gaseous TaCl⁺, quartet, cation of: tantalum monochloride; ωB97M-V//ωB97X-D3(BJ) (remark: the doublet is spin-contaminated, so the true gap may differ much); ΔE<sub>elec</sub> (doublet − quartet) 0.22 eV
gaseous CoH⁻, quartet, anion of: cobalt monohydride; B2GP-PLYP-D3(BJ)//ωB97X-D3(BJ) (remark: the doublet is spin-contaminated, so the true gap may differ much; a ground state's spin is unsure); ΔE<sub>elec</sub> (doublet − quartet) -0.23 eV
gaseous WH2Cl2⁻, quartet, anion of: dichlorodihydridotungsten; PBE0-D3(BJ)//ωB97X-D3(BJ) (remark: the doublet is spin-contaminated, so the true gap may differ much); ΔE<sub>elec</sub> (doublet − quartet) 0.44 eV
gaseous Re(OH)3⁺, quartet, cation of: trihydroxorhenium; r2SCAN-D4//ωB97X-D3(BJ) (remark: a ground state's spin is unsure); ΔE<sub>elec</sub> (doublet − quartet) 0.20 eV
gaseous Ru(OH)4⁻, quartet, anion of: tetrahydroxoruthenium; r2SCAN-D4//ωB97X-D3(BJ) (remark: the doublet is spin-contaminated, so the true gap may differ much); ΔE<sub>elec</sub> (doublet − quartet) 0.58 eV
gaseous RuF(OH)⁺, quartet, cation of: fluoro(hydroxo)ruthenium; B2GP-PLYP-D3(BJ)//ωB97X-D3(BJ) (remark: a ground state's spin is unsure); ΔE<sub>elec</sub> (doublet − quartet) 0.30 eV; electronic energy of the sextet state with respect to the quartet state 0.24 eV
gaseous MoCl4⁻, quartet, anion of: molybdenum tetrachloride; ωB97M-V//ωB97X-D3(BJ) (remark: the doublet is spin-contaminated, so the true gap may differ much); ΔE<sub>elec</sub> (doublet − quartet) 0.43 eV
gaseous WF(OH)⁻, quartet, anion of: fluoro(hydroxo)tungsten; r2SCAN-D4//ωB97X-D3(BJ) (remark: the doublet is spin-contaminated, so the true gap may differ much); ΔE<sub>elec</sub> (doublet − quartet) 0.07 eV
gaseous NbO(NH2)⁻, quartet, anion of: amidooxoniobium; PBE0-D3(BJ)//ωB97X-D3(BJ) (remark: the doublet is spin-contaminated, so the true gap may differ much; a ground state's spin is unsure); ΔE<sub>elec</sub> (doublet − quartet) 0.17 eV
gaseous RhCp⁻, quartet, anion of: (cyclopentadienyl)rhodium; B2GP-PLYP-D3(BJ)//ωB97X-D3(BJ) (remark: the doublet is spin-contaminated, so the true gap may differ much); ΔE<sub>elec</sub> (doublet − quartet) 0.36 eV
gaseous WH4⁻, quartet, anion of: tungsten tetrahydride; r2SCAN-D4//ωB97X-D3(BJ) (remark: the doublet is spin-contaminated, so the true gap may differ much); ΔE<sub>elec</sub> (doublet − quartet) 0.32 eV
gaseous Ru(PMe3)⁺, quartet, cation of: (trimethylphosphine)ruthenium; B2GP-PLYP-D3(BJ)//ωB97X-D3(BJ) (remark: the doublet is spin-contaminated, so the true gap may differ much); ΔE<sub>elec</sub> (doublet − quartet) 0.59 eV
gaseous Ru(NH2)2⁻, quartet, anion of: diamidoruthenium; r2SCAN-D4//ωB97X-D3(BJ) (remark: a structure keeps a stray imaginary mode); ΔE<sub>elec</sub> (doublet − quartet) 0.24 eV
gaseous W(NO), name: nitrosyltungsten; r2SCAN-D4//ωB97X-D3(BJ) (remark: the doublet is spin-contaminated, so the true gap may differ much; a ground state's spin is unsure); ΔE<sub>elec</sub> (doublet − quartet) 0.23 eV
gaseous TaMe⁻, quartet, anion of: methyltantalum; ωB97M-V//ωB97X-D3(BJ) (remark: the doublet is spin-contaminated, so the true gap may differ much); ΔE<sub>elec</sub> (doublet − quartet) 0.54 eV
gaseous Ru(allyl)Br⁺, quartet, cation of: (allyl)bromoruthenium; ωB97M-V//ωB97X-D3(BJ) (remark: a ground state's spin is unsure); ΔE<sub>elec</sub> (doublet − quartet) 0.03 eV
gaseous Re(O)Me⁺, quartet, cation of: methyloxorhenium; PBE0-D3(BJ)//ωB97X-D3(BJ) (remark: the doublet is spin-contaminated, so the true gap may differ much; a ground state's spin is unsure); ΔE<sub>elec</sub> (doublet − quartet) 0.27 eV
gaseous RhF2Cl⁺, quartet, cation of: chlorodifluororhodium; PBE0-D3(BJ)//ωB97X-D3(BJ) (remark: the doublet is spin-contaminated, so the true gap may differ much); ΔE<sub>elec</sub> (doublet − quartet) 0.38 eV
gaseous RuMe2⁺, quartet, cation of: dimethylruthenium; r2SCAN-D4//ωB97X-D3(BJ) (remark: the doublet is spin-contaminated, so the true gap may differ much); ΔE<sub>elec</sub> (doublet − quartet) 0.52 eV
gaseous TaHF, name: fluorohydridotantalum; r2SCAN-D4//ωB97X-D3(BJ) (remark: the doublet is spin-contaminated, so the true gap may differ much; a ground state's spin is unsure); ΔE<sub>elec</sub> (doublet − quartet) 0.10 eV
gaseous W(OMe)2⁻, quartet, anion of: dimethoxotungsten; ωB97M-V//ωB97X-D3(BJ) (remark: the ion is at best metastable); ΔE<sub>elec</sub> (doublet − quartet) 0.28 eV
gaseous MoCl4(NCMe)⁻, quartet, anion of: (acetonitrile)tetrachloromolybdenum; r2SCAN-D4//ωB97X-D3(BJ) (remark: the doublet is spin-contaminated, so the true gap may differ much); ΔE<sub>elec</sub> (doublet − quartet) 0.50 eV
gaseous Mo(iPrCp)2⁺, quartet, cation of: bis(isopropylcyclopentadienyl)molybdenum; B2GP-PLYP-D3(BJ)//ωB97X-D3(BJ); ΔE<sub>elec</sub> (doublet − quartet) 0.05 eV
gaseous MoO(OEt), name: ethoxooxomolybdenum; ωB97M-V//ωB97X-D3(BJ) (remark: the doublet is spin-contaminated, so the true gap may differ much); ΔE<sub>elec</sub> (doublet − quartet) 0.50 eV
gaseous TaMe⁺, quartet, cation of: methyltantalum; B2GP-PLYP-D3(BJ)//ωB97X-D3(BJ) (remark: the doublet is spin-contaminated, so the true gap may differ much); ΔE<sub>elec</sub> (doublet − quartet) 0.29 eV
gaseous MoSF2⁻, quartet, anion of: difluorosulfidomolybdenum; B2GP-PLYP-D3(BJ)//ωB97X-D3(BJ); ΔE<sub>elec</sub> (doublet − quartet) 0.28 eV
gaseous Mo(NtBu)H2⁻, quartet, anion of: (tert-butylimido)dihydridomolybdenum; PBE0-D3(BJ)//ωB97X-D3(BJ); ΔE<sub>elec</sub> (doublet − quartet) 0.33 eV
gaseous CoMe2, name: dimethylcobalt; B2GP-PLYP-D3(BJ)//ωB97X-D3(BJ); ΔE<sub>elec</sub> (doublet − quartet) 0.44 eV
gaseous NbMe2, name: dimethylniobium; B2GP-PLYP-D3(BJ)//ωB97X-D3(BJ) (remark: the doublet is spin-contaminated, so the true gap may differ much); ΔE<sub>elec</sub> (doublet − quartet) 0.33 eV
gaseous Ru(C2H4)⁺, quartet, cation of: (ethylene)ruthenium; ωB97M-V//ωB97X-D3(BJ) (remark: the doublet is spin-contaminated, so the true gap may differ much); ΔE<sub>elec</sub> (doublet − quartet) 0.50 eV
gaseous WO⁻, quartet, anion of: tungsten monoxide; r2SCAN-D4//ωB97X-D3(BJ) (remark: the doublet is spin-contaminated, so the true gap may differ much); ΔE<sub>elec</sub> (doublet − quartet) 0.13 eV
gaseous Mo(MeCp)2⁺, quartet, cation of: bis(methylcyclopentadienyl)molybdenum; r2SCAN-D4//ωB97X-D3(BJ) (remark: the doublet is spin-contaminated, so the true gap may differ much); ΔE<sub>elec</sub> (doublet − quartet) 0.46 eV